The reaction La-O + HCl → La-Cl + H-O of one molecule with one La-O bond in a-La2Hf2O7 (one 2.41 Å target bond screened for a low TS and a low product, attacked La coordinated by 6 O, leaving O coordinated by 1 Hf and 2 La at 86° and 117° to the bond) was studied in rev-vdW-DF2 on r2SCAN+rVV10 geometries (remark: the same calculation in r2SCAN+rVV10 missed its lab check on reaction energies; a learned potential made the glass; other bonds change too; the search is unsure in glasses with a metal; the molecule falls apart with no barrier; the attacked bond doesn't fully break; the energy may include a settling of the glass), where its ΔrE relative to the infinitely separated molecule and glass, negative if exoergic equals -2.03 eV.
Vanadium replacing nickel in Al3Ni2 in P-3m1, No. 164 (chemical potentials bounded by the elemental phases or spontaneous vacancy formation, competing compounds not considered) was studied in RPBE on r2SCAN geometries (remark: not checked against measurements), where its dissolution energy of V from bulk V (Ni-rich) equals 2.66 eV and its dissolution energy of V from bulk V (Al-rich) equals 1.18 eV.
Within HSE06, N on O's site next to Zn on Al's site in alpha-Al2O3 in R-3c (in its lowest form at each charge) (remark: the supercell may bias an open shell's anisotropy; not checked against measurements) is found to have a formation energy change ΔE_form of the defect in charge state 0 for a -1.5% hydrostatic change in cell volume of 188 meV, a formation energy change ΔE_form of the defect in charge state 0 for a +1.5% hydrostatic change in cell volume of -187 meV, a change in defect formation energy at -2% biaxial strain in the (001) plane for charge state 0 of 362 meV, a change in defect formation energy at +2% biaxial strain in the (001) plane for charge state 0 of -408 meV, a change in defect formation energy at -1% strain under uniaxial stress along [100] for charge state 0, most favorable orientation of 50 meV and a change in defect formation energy at +1% strain under uniaxial stress along [100] for charge state 0, most favorable orientation of -95 meV.
An N atom (in C4H12N2Zr; bonded to 2 C and Zr) of the adsorbed product of the step O-H* + O-Zr(NMe2)3* → (O)2Zr(NMe2)2* + HNMe2 (earlier: Zr(NMe2)4 binds at O-H and loses NMe2 as HNMe2) on a-InGaZnO4 (6.9 OH/nm²) (coverage = 0.86/nm2) was studied in HSE06 ΔSCF on r2SCAN+rVV10 geometries (remark: not checked against measurements; one small patch, and a learned potential made the glass; the surface is metastable, as it has a lower form; the product may have lower forms), where its ΔBE(N 1s) relative to N bound to 2 C and Zr in Zr(NMe2)4(g) equals -0.58 eV.
Within HSE06 ΔSCF on r2SCAN+rVV10 geometries, an N atom (in C4H12N2Zr; bonded to 2 C and Zr, and to Zr of the surface) of the adsorbed product of the step O-H* + O-Zr(NMe2)3* → (O)2Zr(NMe2)2* + HNMe2 (earlier: Zr(NMe2)4 binds at O-H and loses NMe2 as HNMe2) on hydroxylated monoclinic ZrO2(-111), with 4.5 bridging OH per nm² (coverage 0.75 per nm²) (remark: not checked against measurements; the product may have lower forms) is found to have a ΔBE(N 1s) relative to N bound to 2 C and Zr in Zr(NMe2)4(g) of -0.27 eV.
An O atom (bonded to 1 Ga and 3 Zn; 3.70 Å from the defect) at interstitial H (charge +1; as a hydroxyl; nearest metals Zn at 2.4 Å, Zn at 2.4 Å, Zn at 2.5 Å, Ga at 2.6 Å and Zn at 2.6 Å) in a-InGaZnO (In:Ga:Zn = 1:3:6) was studied in r²SCAN (remark: not checked against measurements; a learned potential made the glass; without the cell's charged background, about 0.2 eV higher per unit of positive charge; with the core hole its sign may differ), where its O 1s binding energy shift in the initial-state approximation, relative to the O mean in the pristine film equals 0.43 eV and its ΔEB(O 1s, initial state) with respect to the same site in the defect-free cell equals -0.15 eV.
Al on Si's site next to Zn on Si's site in diamond cubic Si in Fd-3m (net spin 1 μB at charge 0 and 0 μB at charge -1) was studied in DD-r2SCAN (remark: depends on the cell's size), where its (0/-) level relative to the valence band maximum equals 0.20 eV and its (0/-) level's depth below the conduction band minimum equals 0.95 eV.
Within ωB97M-V//r2SCAN+rVV10, the reaction InCl3(CO)* + CO(g) → InCl3(CO)2* at a top In atom (originally bonded to 5 O) on (111)-oriented bixbyite In2O3 with a clean surface (surface unit cell of 1.78 nm²) (remark: not checked against measurements; a state may be metastable) is found to have a ligand-uptake reaction energy of -0.32 eV.
Mo(NH2)(CO)5* → Mo(NH2)(CO)4* + CO* on the Mo/N-terminated β-Mo2N(001) surface was studied in harmonic transition-state theory on r2SCAN+rVV10//rev-vdW-DF2 (remark: the same calculation in rev-vdW-DF2 missed its lab check on barriers; a ligand is bound by another atom than usual; only an estimate, as no saddle converged), where its log₁₀(k_−1/s⁻¹), reverse step, per site with θ = 1 for each reacting adsorbate, T = 300 °C equals -4.5.
Na_i in zinc blende ZnS in F-43m, No. 216 (chemical potentials referenced to the elemental phases) was studied in r2SCAN with HSE06 band edges (remark: a lower state may be missing; not checked against measurements), where its defect formation enthalpy with the Fermi energy at midgap equals 0.31 eV and its most stable charge state with the Fermi level at midgap equals 1 e.
Within r2SCAN on r2SCAN+rVV10 geometries, a freestanding (111)-oriented ZrO2 thin film 6 cation layers thick, cut from the ferroelectric orthorhombic Pca2_1 phase (P along c, 1 × (+OH⁻ positive face, +H⁺ negative face), 2 Al-for-Zr substitution and 1 V_O per 46 Å² surface cell, dopants in the inner middle layers) (remark: not checked against measurements; sensitive to the arrangement of H; its sign can depend on which middle layer the dopants took) is found to have a doping-induced shift of the vacuum level at the positive polar face relative to that at the negative polar face of 0.28 eV.
the product-side complex on the gas-phase ligand-exchange pathway from RhCl(CO)2 + Ga(CH3)3 to Rh(CH3)(CO)2 + Ga(CH3)2Cl (in the singlet electronic state) was studied in r2SCAN-D4//ωB97X-D3(BJ) (remark: not checked against measurements), where its enthalpy minus the summed enthalpies of the isolated reactants, all at 298 K equals -154.3 kJ mol⁻¹.
the reaction (CH3)3CNH2* → CH3C(CH2)(CH3)NH2* + H* on Rh(111) precovered with 2.5 Me-amd per nm² (1.57 nm² cell, Me-amd: N,N'-dimethylacetamidinate) was studied in RPBE//rev-vdW-DF2 (remark: the reactant is unbound in this method, so this means little), where its activation energy (Ea) relative to the adsorbed reactant state equals 0.96 eV.
Within PBEsol, Mn at the coincidence interface of Cu(111) with Ta-terminated rock-salt TaN(111) (one solute atom per 0.72 nm², matched at 13:9 surface cells, rotated by 13.9°, TaN strained by -2.3% and -2.3%) (remark: not checked against measurements; an idealized interface, with no sites tried inside the TaN; the partner has distorted) is found to have an E_seg at the most favorable segregation site, relative to a substitutional site in bulk Cu (negative if bound) of -0.07 eV.
CF adsorbed on Ru(0001) precovered with 5.9 N per nm² (1.02 nm² cell) was studied in RPBE//rev-vdW-DF2 (remark: the same calculation in rev-vdW-DF2 missed its lab check on clean surfaces), where its ΔE_form with CH4, HF and H2 gases as the energy reference equals 2.10 eV and its ΔE_ads relative to the clean surface (positive = weaker adsorption) equals 0.53 eV.
Within HSE06, a Si atom (bonded to 1 H at 1.65 Å, 2 Si at 2.33 Å and 2 Ge at 2.37 to 2.57 Å; bonded to the added H; 1.0 Å into the Si from the interface) at interstitial H (charge -1; 1.9 Å into the Si from the interface) in a stack of pseudomorphic Ge on Si(001) (remark: one small model of the interface) is found to have an IAO-derived net atomic charge q(Si) in the ground state of 0.11 e.
Within DD-r2SCAN, a B_Si-Li_i pair in alpha-quartz silica in P3221, No. 154 (most stable configuration of each charge state) (remark: not checked against measurements) is found to have a relaxation volume ΔV_rel of the +1 charge state, Fermi energy at the valence band edge of -0.6 Å^3 and a relaxation volume at charge +1, Fermi level at the bottom of the conduction band of 20.1 Å^3.
An ordered monolayer of the sulfonic acid C6H6O3S (R-SO3H → RSO3* + H*, R = phenyl, H* on a surface anion) on clean (110) facet of RuO2 (2.55 molecules/nm², 1 per cell) was studied in rev-vdW-DF2 (remark: not checked against measurements; r2SCAN+rVV10's magnetism here may be an artefact; without spin, though the layer may be magnetic), where its reaction energy per molecule relative to the uncoated surface and gas-phase molecules (negative = favorable) equals -3.34 eV and its area-normalized reaction energy with respect to the uncoated substrate and the vapor (negative values favorable) equals -8.5 eV/nm².
Within r²SCAN, an O atom (bonded to 1 In and 3 Zn; 3.85 Å from the defect) at an O vacancy holding one H (charge -1; as H on metal; the missing O was bonded to 2 In and 2 Zn; nearest metals In at 1.9 Å, Zn at 2.1 Å, Zn at 2.1 Å, In at 2.2 Å and Zn at 3.5 Å) in amorphous oxide of In and Zn in the atomic ratio 1:2 (remark: not checked against measurements; a learned potential made the glass; it may ionize in a larger cell; metals trap two of the electrons, and in HSE06 such forms are almost never as stable as charge +1; without the cell's charged background, about 0.2 eV higher per unit of positive charge; with the core hole its sign may differ) is found to have an O 1s binding energy shift in the initial-state approximation, relative to the O mean in the pristine film of 0.17 eV and a ΔEB(O 1s, initial state) with respect to the same site in the defect-free cell of 0.03 eV.
A top Ti atom (originally bonded to 4 O and 2 F) carrying 2 H (the surface has 2 F fewer) on fluorinated anatase TiO2(101), with 10.3 F per nm² (1.16 nm² cell) was studied in r2SCAN+rVV10 (remark: a state may be metastable), where its QTAIM charge of the Ti atom equals 2.13 e, its Σq_Bader over the ligands equals -0.75 e, its Δz(Ti), outward positive equals -0.20 Å, its shortest Ti–surface bond length equals 1.90 Å and its number of surface atoms still bonded to the Ti atom equals 4.
Within a collision-limit estimate on ωB97M-V//PBE0-D3(BJ), the gas-phase reaction HfCpH3 → HfCpH2 + H (remark: not checked against measurements) is found to have a log10 of an upper bound on the high-pressure rate constant in s⁻¹ at 200 °C of -20.0, a log10 of an upper bound on the high-pressure rate constant in s⁻¹ at 300 °C of -13.6 and a log10 of an upper bound on the high-pressure rate constant in s⁻¹ at 400 °C of -9.0.
the reaction Al(CH3CH(CH2)CH3)3* → Al(CH3CH(CH2)CH3)2* + CH3CH(CH2)CH3* on Al-terminated RuAl(100) precovered with 1.2 chd per nm² (1.61 nm² cell, chd: 1,3-cyclohexadiene) was studied in harmonic transition-state theory on RPBE//rev-vdW-DF2 (remark: the path may rise further; only an estimate, as no saddle converged; may be too fast, as any rise to the separated fragments isn't counted; the reactant is unbound in this method, so this means little), where its log10 kf(200 °C) in s⁻¹ equals 7.7, its log10 kf(300 °C) in s⁻¹ equals 8.4 and its log10 kf(400 °C) in s⁻¹ equals 8.9.
Within optB86b-vdW on r2SCAN geometries, Ga migration by the vacancy mechanism in TiB2 in P6/mmm (on Ti's site, paired with a vacancy of Ti) (remark: not checked against measurements; may not be converged with the cell's size) is found to have a solute–vacancy binding enthalpy at 0 K (positive when the pair is bound) of 0.20 eV.
Within rev-vdW-DF2, Si-terminated TaSi2(10-12) with one Si atom in the surface plane replaced by Ir (structural relaxation displaces iridium from the site) is found to have a height of the iridium atom over the uppermost atoms of the pristine surface of 0.06 Å, a shift of Ir from its lattice site of 1.38 Å, a distance between Ir and the closest Si atom of 2.29 Å, a distance between Ir and the closest Ta atom of 2.60 Å, a Bader net atomic charge Q(Ir) of -1.49 e and a maximum atomic displacement d_max in the host of 0.37 Å.